First-principles data

formula; space group; case; functional; remark; result
N(CH₃)₂ adsorbed on the O-precovered (6.4 nm⁻²), Al/Ni-terminated NiAl(110) surface; -; slab area 0.94 × 10⁻¹⁴ cm² per cell; RPBE//rev-vdW-DF2; "the same calculation in rev-vdW-DF2 missed its lab check on clean surfaces; the search may have missed a lower arrangement of the layer"; "energy of formation from CH₄(g), NH₃(g) and H₂(g) 2.36 eV; ΔE_ads relative to the clean surface (positive = weaker adsorption) -0.25 eV"
non-crystalline In–Ga–Zn oxide with [In]:[Ga]:[Zn] = 3:1:1; -; "O atom (neighbours Ga at 1.89 Å (which has 4 O), Zn at 1.97 Å (3 O), Zn at 2.09 Å (5 O), In at 2.16 Å (5 O); 2.58 Å from the defect) at an O vacancy (charge +2; the missing O was bonded to 2 In and 2 Zn; nearest metals In at 2.2 Å, In at 2.3 Å, Zn at 2.4 Å, Zn at 2.8 Å and Zn at 3.0 Å)"; LAK on r²SCAN geometries; "such values missed their lab check; a learned potential made the glass"; "electric quadrupole coupling constant C_Q of the O-17 nucleus 2.41 MHz; electric field gradient asymmetry parameter 0.27"
CsCl-type RuSi; Pm3̄m, no. 221; -; PBEsol + Boltzmann transport with electron-phonon scattering; "the same calculation in r2SCAN missed its lab check on Hall coefficients for a constant mean free path; may not be converged"; "295 K ordinary Hall coeff. (low field, − for electrons, + for holes) 3.46 ×10⁻¹⁰ m³/C; lattice-scattering-limited Hall mobility at 295 K 84 cm²/Vs"
product complex of the gas-phase ligand exchange Ir(acac)(CO)2 + AlH(CH3)2 → IrH(CO)2 + Al(acac)(CH3)2; -; "singlet; acac: acetylacetonate"; ωB97M-V//ωB97X-D3(BJ); not checked against measurements; H_rel (298 K, separated reactants as zero) -198.7 kJ mol⁻¹
non-crystalline In–Ga–Zn oxide with [In]:[Ga]:[Zn] = 1:1:2; -; "O atom (bonded to 1 Ga and 2 Zn; 3.47 Å from the defect) at an O vacancy (charge 0; the missing O was bonded to 1 Ga and 2 Zn; nearest metals Ga at 1.5 Å, Zn at 1.6 Å, Zn at 2.0 Å, Zn at 3.5 Å and Zn at 3.6 Å)"; HSE06 on r²SCAN geometries; "such values missed their lab check; a learned potential made the glass"; electric quadrupole coupling constant C_Q of the O-17 nucleus 5.17 MHz
W2N; I41/amd; randomly placed Cl atoms on N sites, 3.1 per 100 lattice sites, or 9% of the N sites; DFT (PBEsol); a cell changed shape, which a film might not allow; N(E_F) 0.53 states/(eV atom)
tetragonal ZrO₂; -; interstitial Mg (Mgᵢ), at the chemical-potential limit giving the lowest formation energy, Δμ(Mg) = -0.61 eV (elemental reference); r²SCAN with HSE06 band edges; "a lower state may be missing; not checked against measurements"; "defect formation energy at the valence band maximum (q = +2) -5.59 eV; E_form (E_F at midgap) 0.12 eV"
amorphous indium gallium oxide with an atomic In:Ga ratio of 1:5; -; "O atom (bonded to 1 In and 2 Ga; 3.52 Å from the defect) at interstitial H (charge +1; as a hydroxyl; nearest metals In at 2.4 Å, Ga at 2.5 Å, In at 2.6 Å, Ga at 3.0 Å and Ga at 3.4 Å)"; LAK on r²SCAN geometries; "such values missed their lab check; a learned potential made the glass"; electric quadrupole coupling constant C_Q of the O-17 nucleus 5.41 MHz
β-Si3N4(0001) with 6.0 OH and 6.0 NH per nm²; -; reaction MoO2Br2 → MoO2Br2(HO)* (in which the surface's Si-O bond parts, with what it took from the surface in brackets), 1.50 nm² cell; HSE06-D3(BJ)//r²SCAN+rVV10; "not checked against measurements; the slab has a lower form"; energy of the adsorbed products relative to the separated reactants, with surface annealing -0.64 eV
amorphous indium zinc oxide with an atomic In:Zn ratio of 1:5; -; O atom (bonded to 1 In and 4 Zn at 1.91 to 2.31 Å), quenched structure 2, no defects; r²SCAN with semicore states; "such values missed their lab check; a learned potential made the glass"; electric quadrupole coupling constant C_Q of the O-17 nucleus 2.51 MHz
bare (0001) face of ruthenium; -; "reaction Ru(EtCp)(NC4H4) → Ru(EtCp)* + NC4H4* (Ru(EtCp)(NC4H4) = (ethylcyclopentadienyl)(pyrrolyl)ruthenium) at a full inhibitor layer of (dimethylamino)trimethylsilane (bound by SiMe3(NMe2) → SiC5H14N* + ½ H2; 1.9 per nm²), less one molecule per cell,, surface cell area 1.57 nm², p = 10 Pa"; transition-state theory on r²SCAN+rVV10; "not checked against measurements; from a constrained structure, not a true saddle; the product can fall back, so it assumes a further step that takes 1 s; with estimated vibrations"; "log10 of the net rate per site in s⁻¹ at 150 °C, ignoring competing reactions 1.0; log10 of the net rate per site in s⁻¹ at 250 °C, ignoring competing reactions 1.0; log10 of the net rate per site in s⁻¹ at 350 °C, ignoring competing reactions 1.0"
3-layer stack of α-In2Se3 (fourfold side down) in AbBcA BaAcB AbBcA stacking; -; site letters run upward through the stack, cations lowercase and anions uppercase; optB86b-vdW; not checked against measurements; lattice constant a (taken from the isolated layer and kept fixed) 4.047 angstrom
baddeleyite-type HfO₂; -; Ni substitutional on Hf (Ni(Hf)), μ_tot(q = 0) = 2 μB, μ_tot(q = -1) = 1 μB; DD-r²SCAN + one-dimensional multiphonon theory with HSE06 coupling; "the spin is unsure; a lower electronic state was found; the carrier changes its orbital on the way; the host also self-traps holes; from an extrapolated curve; near or past the s-wave limit, so it only shows fast capture; such values missed their lab check badly, and real capture can be far faster"; hole capture cross-section σ_p at 300 K via direct multiphonon emission, defect charge q = -1 before capture 3.9e-13 cm²
nitrogen substituting for oxygen in amorphous indium gallium oxide with In:Ga = 1:1; -; oxygen position formerly bound to three gallium atoms at 1.89, 1.92 and 2.20 Å and one indium atom at 2.16 Å; HISS; "a learned potential made the glass; not checked against measurements, and a related check on crystals missed; one site in one model"; "reaction energy E_r for occupying the vacant O site from ½N₂ (charge state going from 0 to -1, electron chemical potential at the CBM, negative if downhill) 0.02 eV; reaction energy E_r for occupying the vacant O site from ½N₂ (charge state going from +2 to -1, electron chemical potential at the CBM, negative if downhill) -0.39 eV"
an extra O atom in amorphous Ti42Si8N50; -; in one cell, at the highest saddle of the easiest endless path, with nearby atoms Ti 1.88, Ti 2.02, Si 2.25 Å away, without zero-point energy; DFT (r2SCAN); "not checked against measurements; for H in metallic glasses such barriers are mostly above the measured ones; a learned potential made the glass"; "E_a,perm (per atom, vs. triplet O₂ gas) -1.82 eV; E_a for diffusion 3.14 eV"
gas-phase dissociative electron attachment e⁻ + SnCl3(SMe) → SnCl2(SMe) + Cl⁻; -; -; ωB97M-V//ωB97X-D3(BJ); not checked against measurements; thermochemical reaction threshold ΔE(0 K) 0.01 eV
gas-phase reaction BH2(NEtMe) → BH + HNEtMe; -; -; r²SCAN-D4//PBE0-D3(BJ); "not checked against measurements; the saddle lies below the separated products; the program warned about an electronic state"; enthalpy of activation at 298 K (one step) 428.2 kJ mol⁻¹
aqueous Si(OH)F₂-F + H2O reaction (Si–F cleavage assisted by HF); -; with 3 extra explicit water molecules and 1 M etchant, via an associative route; r²SCAN-D4/SMD//B3LYP-D4; "this method missed its lab check; in ωB97M-V/SMD it lies below a neighboring minimum, so is no barrier from that side"; "G(TS1) − G(separated reactants) for Si–O formation at 25 °C 27.2 kJ mol⁻¹; TS2 free energy referenced to the free reactants (H-transfer step, T = 25 °C) 3.0 kJ mol⁻¹"
surface reaction PtCl(CO)₂(a) → PtCl(CO)(a) + CO(a) over Si-terminated PtSi(011) (axes b < a < c); -; -; harmonic transition-state theory on RPBE//rev-vdW-DF2; the barrier may be too low, as DFT didn't follow the whole path; log10(k_rev/s⁻¹) at 300 °C, per site at unit coverages 2.3
reaction Mo((CH3)3CNH)((CH3)3CN)(NH2)* → Mo((CH3)3CN)(NH2)* + (CH3)3CNH* on Mo/N-terminated β-Mo2N(001); -; -; rev-vdW-DF2; "this method puts whole depositions too far uphill; the program warned about an electronic state"; surface reaction energy ΔE, each adsorbate in its own cell -0.09 eV
reaction Mo(N(CH3)2)4* + O* → Mo(CH3NCH2)(N(CH3)2)3* + OH* on Mo(110); -; -; optB88-vdW//rev-vdW-DF2; the same calculation in rev-vdW-DF2 missed its lab check; E_a relative to separately adsorbed reactants 1.38 eV
SiBr2I adsorbed on Si-terminated ZrSi2(021) (axes c < a < b); -; -; rev-vdW-DF2; this method missed its lab check; formation energy relative to HBr(g), SiH₄(g), HI(g) and H₂(g) -3.60 eV
Pt adatom on free-standing 1H-WSe₂ monolayer with a W monovacancy; -; adsorption site on approach from below; r²SCAN+rVV10; this method missed its lab check; z − z_mid, with z_mid the mid-plane of the sheet -0.22 angstrom
methylated amorphous SiO2 (a model of SiOCH), with 2.8 Si-CH3 and 1.4 OH per nm², carrying the product of Ru(chd)(CO)3 → Ru(chd)(CO)2* + CO; -; H2 adsorbed, 1.45 nm² cell; transition-state theory on optB88-vdW//r²SCAN+rVV10; "not checked against measurements; one patch of a glass that a learned potential made; the slab may have a lower form"; "k_B T² d ln k_des/dT for molecular desorption at 250 °C 0.03 eV; log10(k_des/s⁻¹) for molecular desorption at 150 °C 11.8; log10(k_des/s⁻¹) for molecular desorption at 250 °C 11.9; log10(k_des/s⁻¹) for molecular desorption at 350 °C 11.9; log10(k_des/s⁻¹) for molecular desorption at 450 °C 11.9"
gas-phase oxygen transfer MoO2(acac)2 + CO → MoO(acac)2 + CO2; -; acac: acetylacetonate; r²SCAN-D4//ωB97X-D3(BJ); "the same calculation in ωB97M-V missed its lab check on activation energies; spin-contaminated"; singlet TS enthalpy relative to isolated reactants (T = 298 K) 83.9 kJ mol⁻¹
gas-phase dissociation Ti(NCO)(OMe)3⁻ → Ti(NCO)(OMe)2⁻ + OCH3; -; -; ωB97M-V//ωB97X-D3(BJ); "not checked against measurements; a ground state's spin is unsure"; fragmentation energy at 0 K 4.30 eV
the reaction CH2C(CH2)N* → CH2C(CH)N* + H* on Al-terminated θ-CuAl2(001); -; -; RPBE//rev-vdW-DF2; "not checked against measurements; the surface itself rearranges"; surface reaction energy ΔE, each adsorbate in its own cell 1.09 eV
C₂H₂* dissociation to 2 CH* on the Si termination of Mo₅Si₃(110); -; -; rev-vdW-DF2; not checked against measurements; surface reaction energy ΔE, each adsorbate in its own cell 0.11 eV
F⁻-induced Y–O bond scission in the Y₂O₃ model cluster Y(OH)F(H₂O)-OY(OH)₂(H₂O) in water; -; 3 additional explicit water molecules, 1 M etchant, pathway in which the metal first binds the incoming group; ωB97M-V/C-PCM//B3LYP-D4; "this method missed its lab check; the change with temperature is unreliable; the metal has fewer neighbors than in many solids, so may react far more easily than its film; the metal may hold too few waters; ωB97M-V's barriers on metals are below measured ones; forms with a further bridge, which can be much lower, were left out"; base-10 logarithm of the per-bond Eyring rate in s⁻¹ at 80 °C and an etchant concentration of 1 mol L⁻¹ 3.3
wurtzite GaN; P63mc; Na on Ga's site, net spin 1 μB at charge -1 and 0 μB at charge -2; HISS; such values missed their lab check; "vertical photoluminescence energy for electron capture at charge -1 1.66 eV; E_opt (vertical), electron photoionization to the conduction band from charge -2 3.09 eV; vertical emission energy for radiative capture of a hole by the defect in charge state -2 0.97 eV; vertical excitation energy from the VBM to the defect level, initial charge state -1 2.40 eV"
Pb-substituted polar orthorhombic ZrO₂ with Pb on 3.12% of cation sites and 1.56% of the O sites vacant to compensate it; -; σ = 0, single SQS configuration, Zr₃₁PbO₆₃; r²SCAN+rVV10; -; "effective coordination number of lead 5.9; mean bond length at Pb sites 2.425 angstrom; effective coordination number of zirconium 6.6; mean bond length at Zr sites 2.143 angstrom; effective coordination number of oxygen 3.4; mean bond length at O sites 2.145 angstrom"
hexagonal CuLaSi; P6₃/mmc, no. 194; geometry optimized at the r²SCAN level; LAK; -; Fermi velocity averaged over the Fermi surface 4.50 ×10⁵ m/s